The (102̄) face of monoclinic BaTeO₄ [P2₁/c] (BaO termination above O) was studied in r²SCAN, where its surface energy equals 0.62 J/m². Within r2SCAN+U, the (010) face of orthorhombic Bi₃FeO₆ [Cmc2₁] (2 O termination above O) is found to have an outer atoms move out from slab middle (O) of -0.11 Å. hexagonal SnAsSe₃ [P6₃mc] was studied in r2SCAN+rVV10, where its exfoliation energy equals 21.2 meV/Å², its exfoliation energy equals 55 meV/atom, its layer states at Fermi level equals 0.46 per eV per atom, its layer step in vacuum level equals 0.03 eV and its layer thickness between outermost nuclei equals 6.62 Å. Within r²SCAN, the (101) face of tetragonal Ta₄N₅ [I4/m] (N termination above Ta) is found to have a tensile surface stress averaged over directions of -0.4 N/m. The (001) surface of Cu2MgV2O8 [P21/c] (ending in O over Mg) was studied in r²SCAN, where its tensile surface stress averaged over directions equals -0.1 N/m. A Sb interstitial in anti-K2NiF4-type Ca₄Sb₂O (Δμ at the growth limit of lowest defect ΔH_f) was studied in r2SCAN+rVV10 with HSE06 band edges, where its formation energy with Fermi level in mid gap equals 2.49 eV. Within HSE, a complex of Si on the N site and a substitutional Ge impurity at the Si site in beta-Si₃N₄ (remark: some electrons of Ge_Si–Si_N(-3) may be the host's own; Ge_Si–Si_N can rearrange into a lower defect; shallow levels aren't counted) is found to have a lowest stable charge of -3 e. A Sr interstitial in trigonal SrMg₂As₂ [P3̄m1] was studied in r2SCAN+rVV10 with HSE06 band edges (remark: further charges may be stable), where its transition level above valence band (+2/+1) equals 1.83 eV, its transition level below conduction band (+2/+1) equals 0.12 eV, its transition level above valence band (+1/0) equals 1.92 eV and its transition level below conduction band (+1/0) equals 0.03 eV.